First-principles data

- orthorhombic Ta3Ti (Cmmm), (010) surface plane, 4.7-Å-thick slab: DFT-PBE calculated bandgap energy 0.00 eV